| crystal | symmetry | case | method | remark | result |
|---|---|---|---|---|---|
| hexagonal Sn3Pd2 | P6_3/mmc, No. 194 | (0001)-oriented surface, 13.0 Å thick film | r2SCAN+SOC | doubtful | density of states N(E) averaged over approximately E_F ± 0.2 eV 0.442 states/eV per atom |
| rhombohedral ordered Mg0.25Hg0.75Se0.25Te0.75 | R3m, No. 160 | (11-20)-oriented surface, 9.1 Å thick film | r2SCAN+D4 | - | ionization potential 5.44 eV |
| triclinic bismuth(I) bromide | P-1, No. 2 | point defect Sn(Bi) (site 3 of 4), substitution level 1/16 | r2SCAN meta-GGA | doubtful: it includes the strain energy of another functional's geometry | substitution energy 0.90 eV |
| Ti8CoRhAl6 | P1 | - | DFT (PBEsol) | - | formation energy from the elements -0.32 eV per atom |
| hexagonal Au2Nb | P6/mmm, No. 191 | point defect Y(Nb), substitution level 1/9 | r2SCAN+D3(BJ)-ATM | - | density of states N(E) averaged over approximately E_F ± 0.4 eV 0.325 states/eV per atom |
| orthorhombic In5Sr | Cmmm, No. 65 | - | DFT (PBEsol) | without LO-TO splitting | highest Γ-point phonon frequency 131 cm⁻¹ |
| chalcopyrite CuBSe2 | - | - | r2SCAN+D3(BJ)-ATM | - | theoretical largest spacing between adjacent energy levels near the Fermi level 1.693 eV; theoretical occupied-unoccupied gap 1.693 eV |
| monoclinic Co4ScY3Mg6 | Cm, No. 8 | - | HSE06 hybrid DFT | doubtful: the reference from which the result counts may be unsound | Mg3Y2Co2–Mg3Sc2Co2 mixing energy (Cmmm endmembers as reference) 9.333 meV/atom |
| triclinic Pd8Pt2Mg | P-1, No. 2 | point defect V(Pt)^0, 33-atom cell, μ_i = μ_i(pure element) | MACE-MPA-0 (machine-learned potential) | - | defect formation enthalpy ΔH_f 1.25 eV |
| orthorhombic Al3Ga4CuLa2 | C222, No. 21 | point defect Sn(Ga) (site 2 of 3), substitution level 1/12 | HSE06 hybrid DFT | - | density of states N(E) averaged over approximately E_F ± 0.4 eV 0.266 states/eV per atom |
| chalcopyrite CdSnAs2 | I-42d | Al substituting for Cd, 1 in 8 | MACE-MPA-0 (machine-learned potential) | - | substitution energy -0.16 eV |
| RhNiPt3 | Cm | - | r2SCAN meta-GGA | - | mass per unit volume 17.37 g/cm^3; average nearest-neighbor distance 2.687 angstrom; lattice parameter a 8.617 angstrom; unit cell dimension b 3.841 angstrom; lattice constant c 6.086 angstrom; β (conventional cell) 134.9 deg |
| monoclinic PbGe2F6 | C2/m, No. 12 | point defect Pb(i)^0, 36-atom cell, μ_i = μ_i(pure element) | r2SCAN meta-GGA | - | defect formation enthalpy ΔH_f 3.19 eV |
| cubic Sr2P | Fd-3m, No. 227 | (001)-oriented surface, 12.5 Å thick film | r2SCAN+SOC | doubtful: it includes the strain energy of another functional's geometry | surface energy γ 0.45 J/m2 |
| monoclinic ordered Ga3.5Al0.5N3P | Pm, No. 6 | point defect O(i)^0, periodic cell with 32 atoms | DFT-LDA | - | theoretical largest spacing between adjacent energy levels near the Fermi level 0.249 eV; theoretical occupied-unoccupied gap 0.168 eV |
| trigonal ordered Ge0.5Si2.5C | P3m1, No. 156 | (11-20)-oriented surface, 8.4 Å thick film | HSE06 hybrid DFT | - | theoretical bandgap 0.35 eV |
| rhombohedral PdMgSrBa | R3m, No. 160 | - | r2SCAN meta-GGA | doubtful | mean magnitude of the group velocity on the Fermi surface 3.434 10⁵ m/s |
| rhombohedral CuPt3Ca2 | R-3m, No. 166 | point defect Ca(Pt)^0, 24-atom cell, μ_i = μ_i(pure element) | HSE06 hybrid DFT | doubtful: it includes the strain energy of another functional's geometry | defect formation enthalpy ΔH_f 2.57 eV |
| rhombohedral AlAg3 | R-3m, No. 166 | (11-20)-oriented surface, 7.2 Å thick film | DFT (PBEsol) | - | surface energy γ 1.12 J/m2 |
| famatinite Cu3SbS4 | I-42m | Al substituting for Sb, 1 in 4 | r2SCAN meta-GGA | - | density of states N(E) averaged over approximately E_F ± 0.4 eV 0.401 states/eV per atom |
| In7AlP8 | Fmm2 | neutral In vacancy (site 2 of 3), 32-atom cell, from the pure elements | r2SCAN meta-GGA | doubtful | defect formation enthalpy ΔH_f 4.80 eV |
| Sr2AgAl | P21/m | (010) surface, 7.0 Å film | HSE06 hybrid DFT | doubtful: it includes the strain energy of another functional's geometry | surface energy γ 0.61 J/m2 |
| triclinic MgPb4Se3S2 | P1, No. 1 | - | PET-MAD-S 1.6 (machine-learned potential) | - | polycrystalline shear wave velocity 1.812 km s⁻¹; elastic Debye temperature θ_D 200.2 K |
| monoclinic Zn3CuPt | C2/c, No. 15 | - | DFT (PBEsol) | - | elastic Debye temperature θ_D 281.9 K |